Compound & Space group & Functional & Calculated band gap [eV] \\
\hline
TlSeS2 & P1 & HSE & 1.32 \\